DFT results

## reaction Ir(C2H4)2(acac)* → Ir(CH3C(O)CC(CH3)O)(C2H4)2* + H* on Ir(111) precovered with 15.5 Zn per nm², 1.61 nm² cell, acac: acetylacetonate
harmonic transition-state theory on RPBE//rev-vdW-DF2 results
remark: the barrier may be far too high, as the path may not begin at the reactant's lowest pose; may be too fast, as any rise to the separated fragments isn't counted
log10 of the reaction probability per gas-surface collision at 300 °C: -31.8

## InAl3As4 (P-43m), Sn on Al's site, an ordered alloy
DD-RSH-CAM results
nearest-neighbour Sn–As distance, charge state 0: 2.68 Å
off-centre displacement of the Sn atom at charge 0: 0.05 Å
nearest-neighbour Sn–As distance, charge state -1: 2.63 Å
off-centre displacement of the Sn atom at charge -1: 1.29 Å

## Ni (Fm-3m), in tension along [100], other stresses relaxed
DFT (PBEsol) results
remark: past the first instability in PBEsol
smallest nickel–nickel separation at maximum stress between atoms that were neighbours at zero strain: 2.29 Å
largest separation of initially neighboring nickel atoms at the highest stress reached: 2.88 Å

## amorphous In-Ga oxide (In:Ga = 1:2), Ga atom (bonded to 4 O; 3.88 Å from the defect) at an O vacancy (charge 0; the missing O was bonded to 3 Ga; nearest metals Ga at 1.5 Å, In at 2.2 Å, Ga at 2.8 Å, Ga at 2.9 Å and Ga at 3.4 Å)
HSE06 on r²SCAN geometries results
remark: such values missed their lab check; a learned potential made the glass
⁷¹Ga QCC (C_Q): 24.1 MHz

## manganese at the (112̄4)[11̄00] symmetric tilt grain boundary in hcp ruthenium, solute on the Ru site 1.8 Å away from the interface plane, boundary area of 0.65 nm² per solute atom
DFT (r2SCAN) results
remark: this method missed its lab check
energy of the segregated solute minus that of the solute on a substitutional site in bulk Ru: -0.15 eV

## amorphous organosilicate dielectric (SiCOH) averaging 0.33 methyl groups per silicon atom (simulated as Si₃₀C₁₀O₅₅H₃₀), reaction Si-CH3 + CH3OH → Si-OCH3 + CH4 of one molecule with one Si-CH3 bond, bond length 1.83 Å at one typical site, attacked Si: O 1.61, 1.62, 1.64 Å, C 1.83 Å, leaving C neighbours 3 H and 1 Si, angles with the bond 110°, 111°, 112°
transition-state theory on r²SCAN+rVV10 results
remark: not checked against measurements; the glass is a bond-switching model; no tunnelling or back reaction
log10 of the pre-exponential factor in s⁻¹ at 900 °C, including the zero-point contribution: 13.3

## wurtzite AlN with 16.7% Zn and 16.7% Ti on the cation sublattice, biaxially strained (+1%) (0001) film, single Al₃₂Zn₈Ti₈N₄₈ SQS, coherent polarization reversal through the layered hexagonal phase
r²SCAN+rVV10 results
remark: not checked against measurements
ferroelectric switching barrier: 261.0 meV per formula unit
E_reversed − E_initial (dopants fixed in place): -2.4 meV per formula unit
P_s = ΔP/2 along the c axis: 123.7 μC cm⁻²

## unsupported defect-free hexagonal BL SiO₂ carrying a single krypton atom, at the saddle point for passage through the sheet
r²SCAN+rVV10 results
mean in-plane displacement of the closest O atoms away from the guest (opening widening): 0.14 Å
mean in-plane displacement of the closest Si atoms away from the guest (opening widening): 0.04 Å